Task: estimate the HSE06 on r2SCAN geometries result for a Zn atom (bonded to 4 O; 3.22 Å from the defect) at an O vacancy with one H 3.9 Å away (charge -1; as H on metal; the missing O was bonded to 1 In and 3 Zn; the metals nearest to the vacant site are In at 1.7 Å, Zn at 1.8 Å, In at 2.4 Å, In at 2.5 Å and Zn at 3.2 Å) in amorphous In-Zn oxide (In:Zn = 1:2) (remark: such values missed their lab check; a learned potential made the glass; it may ionize in a larger cell; metals trap two of the electrons, and in HSE06 such forms are almost never as stable as charge +1; includes a lasting rearrangement of the glass).
Answer: C_Q(⁶⁷Zn) 17.5 MHz

Q: What does r2SCAN give for a Zn atom (bonded to 4 O; 3.12 Å from the defect) at interstitial H (charge +1; as a hydroxyl; nearest metals In at 2.7 Å, In at 2.8 Å, Zn at 2.8 Å, Zn at 2.8 Å and Ga at 3.1 Å) in In-Ga-Zn oxide (amorphous, 2:1:3 metal atomic ratio) (remark: such values missed their lab check; a learned potential made the glass; includes a lasting rearrangement of the glass; the sign means little, as η is near 1)?
A: The C_Q(⁶⁷Zn) is -21.8 MHz and the asymmetry parameter η of the electric field gradient tensor is 0.95.

Q: What does LAK on r2SCAN geometries give for a Zn atom (bonded to 4 O; 2.74 Å from the defect) at interstitial H (charge +1; as a hydroxyl; nearest metals In at 2.4 Å, Zn at 2.4 Å, In at 2.7 Å, Zn at 2.7 Å and In at 2.7 Å) in amorphous In-Zn oxide (In:Zn = 1:1) (remark: such values missed their lab check; a learned potential made the glass)?
A: The C_Q(⁶⁷Zn) is -19.7 MHz.

Q: What does r2SCAN give for a Zn atom (bonded to 3 O at 1.91 to 1.96 Å) in amorphous Ga-Zn oxide (Ga:Zn = 2:1) (defect-free, quenched sample 4) (remark: such values missed their lab check; a learned potential made the glass)?
A: The C_Q(⁶⁷Zn) is 43.5 MHz and the asymmetry parameter η of the electric field gradient tensor is 0.20.